When a surface Hf atom (bonded to 6 O, and to N of the adsorbate; 3.1 Å below the adsorbate-free surface's top heavy atom; one of 2 alike) beside intact adsorbed NH on am-HfO2 with a surface OH concentration of 6.7 per nm² (coverage 0.84 per nm²) is calculated with r2SCAN+rVV10 (remark: one small patch, and a learned potential made the glass; a bond of the surface opens), the shortest bond length Hf-O is 2.05 Å, the longest bond length Hf-O is 2.23 Å and the bond length Hf-N (to the adsorbate) is 2.21 Å.